DFT results

When an F atom (in a molecule with no bond to the surface; bonded to Br; accepting 2 H bonds from O; one of 2 alike) of intact adsorbed BrF3 on α-cristobalite SiO2(101) slab with single (Q3) silanols at a coverage of 4.9 nm⁻² (adsorbed at a surface density of 0.61 × 10¹⁴ per cm²) is calculated with PBEsol ΔSCF on r2SCAN+rVV10 geometries (remark: not checked against measurements), the ΔEB(F 1s) relative to gas-phase BrF3, F bonded to Br at 1.83 Å is -1.24 eV.
When an F atom (in F5Mo; bonded to Mo; one of 2 alike) of reacted MoF6 (split into F5MoO (with O from the slab, on In) and F (on In)) on clean bixbyite In2O3(111) surface (adsorbed at a surface density of 0.56 × 10¹⁴ per cm²) is calculated with PBEsol ΔSCF on r2SCAN+rVV10 geometries (remark: not checked against measurements; other products may be lower; less sure, as electrons probably drifted into a level that the hole pulls down), the chemical shift ΔEb of the fluorine 1s binding energy relative to fluorine bonded to molybdenum in MoF6 vapour is -2.05 eV.
When an F atom (bonded to S; one of 5 alike) of intact adsorbed SF6 on bare (0001) β-Si3N4 (adsorbed at a surface density of 0.67 × 10¹⁴ per cm²) is calculated with PBEsol ΔSCF on r2SCAN+rVV10 geometries (remark: not checked against measurements; the surface is metastable, as it has a lower form; at best metastable, as a reacted form is lower; less sure, as electrons probably drifted into a level that the hole pulls down), the chemical shift ΔEb of the fluorine 1s binding energy relative to fluorine bonded to sulfur in SF6 vapour is -0.85 eV.
We ran r2SCAN ΔSCF on r2SCAN+rVV10 geometries on an F atom (in CF2; bonded to C; one of 2 alike) of reacted CF3 (split into CF2 (on Ta) and F (on Ta)) on bare, distorted (100) surface of cubic TaN (adsorbed at a surface density of 0.65 × 10¹⁴ per cm²) (remark: not checked against measurements; the thin slab distorts; the surface is metastable, as it has a lower form; the slab is probably too thin, so it may be 0.4 eV off; other products may be lower) and found that its F 1s binding energy shift relative to F bonded to H in gas-phase HF (work function of the adsorbate-free surface added) is -5.61 eV, its F 1s BE shift, initial-state part (adsorbate-free surface WF added, reference: F bonded to H in gas-phase HF) is -1.10 eV and its electronic relaxation part of the work-function-corrected fluorine 1s XPS shift vs. F attached to H in HF vapour (Φ of the adsorbate-free surface added) is -4.51 eV.
We ran r2SCAN ΔSCF on r2SCAN+rVV10 geometries on an F atom (bonded to 3 Ru of the surface) of reacted SF4 (split into F3S (on Ru) and F (on Ru)) on Ru(0001) surface with a 1/4 ML p(2×2) oxygen adlayer in hcp hollow sites (adsorbed at a surface density of 0.99 × 10¹⁴ per cm²) (remark: not checked against measurements; other products may be lower) and found that its ΔEB(F 1s) + Φ(adsorbate-free surface), relative to the average over 4 F bonded to S in gaseous SF4 is -5.70 eV, its initial-state part of the F 1s shift (relative to F bonded to S in gaseous SF4, a mean over 4 such atoms, after adding the adsorbate-free surface's work function) is -1.52 eV and its final-state (screening) part of the F 1s shift (relative to F bonded to S in gaseous SF4, a mean over 4 such atoms, after adding the adsorbate-free surface's work function) is -4.18 eV.
When an F atom (bonded to Sn, and to 2 Cu of the surface) of intact adsorbed SnF4 on bare (111)-oriented copper surface (adsorbed at a surface density of 1.14 × 10¹⁴ per cm²) is calculated with r2SCAN ΔSCF on r2SCAN+rVV10 geometries (remark: not checked against measurements; partly dissociated, with a bond stretched by over 18%), the F 1s binding energy shift relative to F bonded to Sn in gas-phase SnF4 (work function of the adsorbate-free surface added) is -4.43 eV, the F 1s BE shift, initial-state part (adsorbate-free surface WF added, reference: F bonded to Sn in gas-phase SnF4) is -0.99 eV and the electronic relaxation part of the work-function-corrected fluorine 1s XPS shift vs. F attached to Sn in SnF4 vapour (Φ of the adsorbate-free surface added) is -3.44 eV.
We ran HSE06 ΔSCF on r2SCAN+rVV10 geometries on an F atom (bonded to S; F-S 1.57 Å; one of 2 alike) of intact adsorbed SF4 on amorphous HfO2 with 6.7 OH per nm² (coverage 0.84 per nm²) (remark: not checked against measurements; one small patch, and a learned potential made the glass; less sure, as electrons probably drifted into a level that the hole pulls down) and found that its ΔEB(F 1s) relative to gas-phase SF4, F bonded to S at 1.56 Å is -1.98 eV.
When an F atom (bonded to Ta; F-Ta 1.84 Å) of intact adsorbed TaF5 on hydrogen-passivated Si(100)-2×1 surface with a single H on every dimer atom (adsorbed at a surface density of 0.85 × 10¹⁴ per cm²) is calculated with PBEsol ΔSCF on r2SCAN+rVV10 geometries (remark: not checked against measurements), the F 1s binding energy shift with respect to the mean F bonded to Ta in the free TaF5 molecule (5 atoms) is -1.73 eV.
When an F atom (bonded to C; one of 6 alike) of intact adsorbed hexafluoroacetylacetone (enol) on hydroxylated (0001) surface of wurtzite ZnO with 5.6 bridging OH groups per nm² (adsorbed at a surface density of 0.92 × 10¹⁴ per cm²) is calculated with PBEsol ΔSCF on r2SCAN+rVV10 geometries (remark: not checked against measurements; the slab has an unscreened polarization field; a bond of the surface opens), the ΔEB(F 1s) vs. F bonded to C in gas-phase Hhfac, mean of 6 alike atoms is -3.31 eV.
When an F atom (bonded to In of the surface; one of 2 alike) of reacted SF6 (split into F3S (with no bond to the surface), 2 × F (on In) and F (on P)) on clean (110)-oriented InP surface (adsorbed at a surface density of 0.68 × 10¹⁴ per cm²) is calculated with HSE06 ΔSCF on r2SCAN+rVV10 geometries (remark: not checked against measurements; other products may be lower), the chemical shift ΔEb of the fluorine 1s binding energy relative to fluorine bonded to sulfur in SF6 vapour is -6.06 eV.
When F on O's site next to La on Hf's site in HfSiO4 (I41/amd) (charge 0, atom: F with 1 Si at 1.65 Å, 1 La at 2.40 Å and 1 Hf at 2.43 Å, part of the defect) is calculated with PBEsol ΔSCF on r2SCAN geometries (remark: such values missed their lab check, which had only other elements), the F 1s binding energy minus that of fluorine substituting for oxygen in charge state +1 is -0.35 eV.
When a complex of a fluorine dopant on an oxygen site and an yttrium dopant on an aluminum site in α-aluminium oxide (R-3c, no. 167) (charge -1, atom: F with 1 Al at 1.72 Å and 1 Y at 2.14 Å, part of the defect) is calculated with HSE06 ΔSCF on r2SCAN geometries (remark: such values missed their lab check, which had only other elements), the F 1s binding energy minus that of fluorine substituting for oxygen in charge state +1 is -3.62 eV.